crystal  symmetry  case  functional  remark  result
PtNiSi2  Pmn21  (100) surface, 5.2 Å film  PBEsol  -  mean distance to the nearest neighbour 2.290 Å; distance between the film's outermost nuclei 3.413 Å; shortest distance between two atoms 2.231 Å
InPd2As  Pmn2_1  (100)-oriented surface, film 3.5 angstroms in thickness  LDA  -  mean distance to the nearest neighbour 2.480 Å; distance between the film's outermost nuclei 2.689 Å; shortest distance between two atoms 2.422 Å
3R-GaSe  -  sheet, 4 monolayers  PBE+D3(BJ)  -  mean distance to the nearest neighbour 2.461 Å; height between the outermost atoms 28.61 Å; mean spacing of the layers 7.933 Å
orthorhombic Ta3N5  -  (001)-oriented surface, film 5.1 angstroms in thickness  PBEsol  -  mean distance to the nearest neighbour 1.928 Å; distance between the film's outermost nuclei 4.082 Å; shortest distance between two atoms 1.872 Å
Al2InP2As  Imm2  (100)-oriented surface, film 8.0 angstroms in thickness  PBEsol  -  mean distance to the nearest neighbour 2.391 Å; distance between the film's outermost nuclei 6.731 Å; shortest distance between two atoms 2.328 Å
TaNbW2  C2/c  (001) surface, 6.9 Å film  PBE  -  mean distance to the nearest neighbour 2.739 Å; distance between the film's outermost nuclei 4.658 Å; shortest distance between two atoms 2.701 Å
B31 NiSi  -  (001)-oriented surface, film 8.5 angstroms in thickness  PBE  -  mean distance to the nearest neighbour 2.283 Å; distance between the film's outermost nuclei 7.183 Å; shortest distance between two atoms 2.262 Å
TiTaNbC3  I4mm  (110) surface, 6.7 Å film  PBE  -  mean distance to the nearest neighbour 2.138 Å; distance between the film's outermost nuclei 4.582 Å; shortest distance between two atoms 2.081 Å
CoSi2  -  (111) film, about 12 Å thick, with Ti for the outermost Si  PBE  -  mean distance to the nearest neighbour 2.314 Å; height between the outermost atoms 11.09 Å; distance from a replaced site to the nearest atom of the rest of the film 2.387 Å
TiTa2C3  P-3m1  (10-10)-oriented surface, film 8.1 angstroms in thickness  PBEsol  -  mean distance to the nearest neighbour 2.056 Å; distance between the film's outermost nuclei 6.833 Å; shortest distance between two atoms 2.006 Å
RuNiAl2  P4/mmm  (110) surface, 6.3 Å film  PBEsol  -  mean distance to the nearest neighbour 2.494 Å; distance between the film's outermost nuclei 4.247 Å; shortest distance between two atoms 2.419 Å
D03 W3Ta  -  (110)-oriented surface, film 6.7 angstroms in thickness  PBEsol  -  mean distance to the nearest neighbour 2.699 Å; distance between the film's outermost nuclei 4.549 Å; shortest distance between two atoms 2.679 Å
ZnInAlS4  R3m  (11-20) surface, 7.9 Å film  PBE  -  mean distance to the nearest neighbour 2.333 Å; distance between the film's outermost nuclei 6.556 Å; shortest distance between two atoms 2.192 Å
ZrN  P6_3/mmc  (10-10)-oriented surface, film 8.2 angstroms in thickness  PBEsol  -  mean distance to the nearest neighbour 2.225 Å; distance between the film's outermost nuclei 6.870 Å; shortest distance between two atoms 2.189 Å
NiP2O6  P-31m  (11-20)-oriented surface, film 9.0 angstroms in thickness  PBEsol  not the ground state  mean distance to the nearest neighbour 1.676 Å; distance between the film's outermost nuclei 8.846 Å; shortest distance between two atoms 1.556 Å
ilmenite SnMgO3  -  (0001)-oriented surface, film 19.0 angstroms in thickness  PBE  -  mean distance to the nearest neighbour 2.037 Å; distance between the film's outermost nuclei 17.17 Å; shortest distance between two atoms 1.913 Å
HfSSe  P2/m  sheet, 3 layers  r2SCAN+D3(BJ)  -  mean distance to the nearest neighbour 2.578 Å; height between the outermost atoms 15.38 Å; mean spacing of the layers 6.091 Å
Ru2NbTa  P4/mmm  (110)-oriented surface, film 8.6 angstroms in thickness  PBEsol  -  mean distance to the nearest neighbour 2.626 Å; distance between the film's outermost nuclei 6.654 Å; shortest distance between two atoms 2.550 Å
orthorhombic CoTe2  Pnnm  (001)-oriented surface, film 9.8 angstroms in thickness  PBE  -  mean distance to the nearest neighbour 2.478 Å; distance between the film's outermost nuclei 7.841 Å; shortest distance between two atoms 2.391 Å
VNbCO  R3m  (11-20)-oriented surface, film 4.6 angstroms in thickness  r2SCAN  -  mean distance to the nearest neighbour 2.002 Å; distance between the film's outermost nuclei 3.212 Å; shortest distance between two atoms 1.941 Å
CdCl2  R-3m  sheet, 3 monolayers  PBE+D3(BJ)  -  mean distance to the nearest neighbour 2.657 Å; height between the outermost atoms 14.67 Å; mean spacing of the layers 5.882 Å
InAgNi  P3m1  (11-20)-oriented surface, film 8.9 angstroms in thickness  r2SCAN  -  mean distance to the nearest neighbour 2.639 Å; distance between the film's outermost nuclei 7.790 Å; shortest distance between two atoms 2.545 Å
Bi3Se4  R-3m  sheet, 1-layer  PBE+D3(BJ)  -  mean distance to the nearest neighbour 2.904 Å; height between the outermost atoms 10.02 Å; lattice constant a 4.292 Å
Zn3CdO4  P3m1  (11-20)-oriented surface, film 8.4 angstroms in thickness  PBE  -  mean distance to the nearest neighbour 1.976 Å; distance between the film's outermost nuclei 7.379 Å; shortest distance between two atoms 1.875 Å